Task: estimate the Boltzmann equation in r²SCAN result for AlBe2CuS4 in I-4 (temperature: 300).
Answer: r²SCAN-calculated mean κ_ph at 300 K 15.5 W/(m·K), lowest principal lattice thermal conductivity at 300 K from the phonon Boltzmann equation with r2SCAN force constants 15.43 W/(m·K), κ_L anisotropy (max/min) at 300 K from the r²SCAN phonon BTE 1.01, r2SCAN Boltzmann-equation mean phonon linewidth relative to frequency at 300 K 0.93 % and ratio of coherence conductivity κ_c to total lattice thermal conductivity κ_L at 300 K (BTE with the r2SCAN functional) 0.76 %

Task: estimate the Boltzmann equation in r²SCAN result for MgSiF6 in R-3 (temperature: 300).
Answer: r²SCAN-calculated mean κ_ph at 300 K 7.8 W/(m·K), lowest principal lattice thermal conductivity at 300 K from the phonon Boltzmann equation with r2SCAN force constants 7.03 W/(m·K), κ_L anisotropy (max/min) at 300 K from the r²SCAN phonon BTE 1.34, r2SCAN Boltzmann-equation mean phonon linewidth relative to frequency at 300 K 1.43 % and ratio of coherence conductivity κ_c to total lattice thermal conductivity κ_L at 300 K (BTE with the r2SCAN functional) 3.21 %

Task: estimate the Boltzmann equation in r²SCAN result for chalcopyrite magnesium germanium phosphide (temperature: 300).
Answer: r²SCAN-calculated mean κ_ph at 300 K 23.7 W/(m·K), lowest principal lattice thermal conductivity at 300 K from the phonon Boltzmann equation with r2SCAN force constants 22.56 W/(m·K), κ_L anisotropy (max/min) at 300 K from the r²SCAN phonon BTE 1.15, r2SCAN Boltzmann-equation mean phonon linewidth relative to frequency at 300 K 0.67 % and ratio of coherence conductivity κ_c to total lattice thermal conductivity κ_L at 300 K (BTE with the r2SCAN functional) 0.93 %

Task: estimate the Boltzmann equation in r²SCAN result for BeN2W in R3m (temperature: 300).
Answer: r²SCAN-calculated mean κ_ph at 300 K 47.9 W/(m·K), lowest principal lattice thermal conductivity at 300 K from the phonon Boltzmann equation with r2SCAN force constants 37.41 W/(m·K), κ_L anisotropy (max/min) at 300 K from the r²SCAN phonon BTE 1.42, r2SCAN Boltzmann-equation mean phonon linewidth relative to frequency at 300 K 1.01 % and ratio of coherence conductivity κ_c to total lattice thermal conductivity κ_L at 300 K (BTE with the r2SCAN functional) 0.18 %

Q: What does Boltzmann equation in r²SCAN give for orthorhombic YF3 in Pnma (temperature: 300)?
A: The r²SCAN-calculated mean κ_ph at 300 K is 4.3 W/(m·K), the lowest principal lattice thermal conductivity at 300 K from the phonon Boltzmann equation with r2SCAN force constants is 3.10 W/(m·K), the κ_L anisotropy (max/min) at 300 K from the r²SCAN phonon BTE is 1.59, the r2SCAN Boltzmann-equation mean phonon linewidth relative to frequency at 300 K is 2.60 % and the ratio of coherence conductivity κ_c to total lattice thermal conductivity κ_L at 300 K (BTE with the r2SCAN functional) is 13.00 %.

Q: What does Boltzmann equation in r²SCAN give for Al2BeCSe2 in I-4m2 (temperature: 300)?
A: The r²SCAN-calculated mean κ_ph at 300 K is 49.7 W/(m·K), the lowest principal lattice thermal conductivity at 300 K from the phonon Boltzmann equation with r2SCAN force constants is 32.33 W/(m·K), the κ_L anisotropy (max/min) at 300 K from the r²SCAN phonon BTE is 1.81, the r2SCAN Boltzmann-equation mean phonon linewidth relative to frequency at 300 K is 0.36 % and the ratio of coherence conductivity κ_c to total lattice thermal conductivity κ_L at 300 K (BTE with the r2SCAN functional) is 0.12 %.

Task: estimate the Boltzmann equation in r²SCAN result for O14ScSi4Y3 in P2 (temperature: 300).
Answer: r²SCAN-calculated mean κ_ph at 300 K 6.4 W/(m·K), lowest principal lattice thermal conductivity at 300 K from the phonon Boltzmann equation with r2SCAN force constants 4.72 W/(m·K), κ_L anisotropy (max/min) at 300 K from the r²SCAN phonon BTE 1.63, r2SCAN Boltzmann-equation mean phonon linewidth relative to frequency at 300 K 1.62 % and ratio of coherence conductivity κ_c to total lattice thermal conductivity κ_L at 300 K (BTE with the r2SCAN functional) 6.79 %

Q: What does Boltzmann equation in r²SCAN give for MgNa4O6W in C2 (temperature: 300)?
A: The r²SCAN-calculated mean κ_ph at 300 K is 4.03 W/(m·K), the lowest principal lattice thermal conductivity at 300 K from the phonon Boltzmann equation with r2SCAN force constants is 3.44 W/(m·K), the κ_L anisotropy (max/min) at 300 K from the r²SCAN phonon BTE is 1.39, the r2SCAN average phonon linewidth-to-frequency ratio at 300 K is 3.0 % and the ratio of coherence conductivity κ_c to total lattice thermal conductivity κ_L at 300 K (BTE with the r2SCAN functional) is 8.39 %.

Q: What does Boltzmann equation in r²SCAN give for FO4Sm3 in R-3m (temperature: 300)?
A: The r²SCAN-calculated mean κ_ph at 300 K is 3.67 W/(m·K), the lowest principal lattice thermal conductivity at 300 K from the phonon Boltzmann equation with r2SCAN force constants is 2.78 W/(m·K), the κ_L anisotropy (max/min) at 300 K from the r²SCAN phonon BTE is 1.48, the r2SCAN average phonon linewidth-to-frequency ratio at 300 K is 3.0 % and the ratio of coherence conductivity κ_c to total lattice thermal conductivity κ_L at 300 K (BTE with the r2SCAN functional) is 11.91 %.

Q: What does Boltzmann equation in r²SCAN give for ReRu2GaGe4 in P-4n2 (temperature: 300)?
A: The r²SCAN-calculated mean κ_ph at 300 K is 1.99 W/(m·K), the lowest principal lattice thermal conductivity at 300 K from the phonon Boltzmann equation with r2SCAN force constants is 1.55 W/(m·K), the κ_L anisotropy (max/min) at 300 K from the r²SCAN phonon BTE is 1.43, the r2SCAN average phonon linewidth-to-frequency ratio at 300 K is 2.2 % and the ratio of coherence conductivity κ_c to total lattice thermal conductivity κ_L at 300 K (BTE with the r2SCAN functional) is 25.63 %.

Task: estimate the Boltzmann equation in r²SCAN result for braggite (PdPt3S4) (temperature: 300).
Answer: r²SCAN-calculated mean κ_ph at 300 K 26.9 W/(m·K), lowest principal lattice thermal conductivity at 300 K from the phonon Boltzmann equation with r2SCAN force constants 24.15 W/(m·K), κ_L anisotropy (max/min) at 300 K from the r²SCAN phonon BTE 1.17, r2SCAN Boltzmann-equation mean phonon linewidth relative to frequency at 300 K 0.19 % and ratio of coherence conductivity κ_c to total lattice thermal conductivity κ_L at 300 K (BTE with the r2SCAN functional) 0.43 %

Q: What does Boltzmann equation in r²SCAN give for ordered Ge0.125Si0.875O2 in Cmmm (temperature: 300)?
A: The r²SCAN-calculated mean κ_ph at 300 K is 48.8 W/(m·K), the lowest principal lattice thermal conductivity at 300 K from the phonon Boltzmann equation with r2SCAN force constants is 33.77 W/(m·K), the κ_L anisotropy (max/min) at 300 K from the r²SCAN phonon BTE is 2.28 and the r2SCAN Boltzmann-equation mean phonon linewidth relative to frequency at 300 K is 0.53 %.

Task: estimate the Boltzmann equation in r²SCAN result for AlBBe in F-43m (temperature: 300) (remark: without scattering by electrons).
Answer: r²SCAN-calculated mean κ_ph at 300 K 28.9 W/(m·K), lowest principal lattice thermal conductivity at 300 K from the phonon Boltzmann equation with r2SCAN force constants 28.91 W/(m·K) and κ_L anisotropy (max/min) at 300 K from the r²SCAN phonon BTE 1.00

Q: What does Boltzmann equation in r²SCAN give for GaNO2Zn2 in R3m (temperature: 300)?
A: The r²SCAN-calculated mean κ_ph at 300 K is 43.4 W/(m·K), the lowest principal lattice thermal conductivity at 300 K from the phonon Boltzmann equation with r2SCAN force constants is 33.79 W/(m·K), the κ_L anisotropy (max/min) at 300 K from the r²SCAN phonon BTE is 1.43, the r2SCAN Boltzmann-equation mean phonon linewidth relative to frequency at 300 K is 0.78 % and the ratio of coherence conductivity κ_c to total lattice thermal conductivity κ_L at 300 K (BTE with the r2SCAN functional) is 0.36 %.

Task: estimate the Boltzmann equation in r²SCAN result for As4B2BeSi in I-4 (temperature: 300).
Answer: r²SCAN-calculated mean κ_ph at 300 K 156.6 W/(m·K), lowest principal lattice thermal conductivity at 300 K from the phonon Boltzmann equation with r2SCAN force constants 140.96 W/(m·K), κ_L anisotropy (max/min) at 300 K from the r²SCAN phonon BTE 1.17, r2SCAN Boltzmann-equation mean phonon linewidth relative to frequency at 300 K 0.14 % and ratio of coherence conductivity κ_c to total lattice thermal conductivity κ_L at 300 K (BTE with the r2SCAN functional) 0.04 %

Q: What does Boltzmann equation in r²SCAN give for Bi2CsPbRbSn in P212121 (temperature: 300)?
A: The r²SCAN-calculated mean κ_ph at 300 K is 0.14 W/(m·K), the lowest principal lattice thermal conductivity at 300 K from the phonon Boltzmann equation with r2SCAN force constants is 0.12 W/(m·K), the κ_L anisotropy (max/min) at 300 K from the r²SCAN phonon BTE is 1.32, the r2SCAN Boltzmann-equation mean phonon linewidth relative to frequency at 300 K is 7.60 % and the ratio of coherence conductivity κ_c to total lattice thermal conductivity κ_L at 300 K (BTE with the r2SCAN functional) is 34.00 %.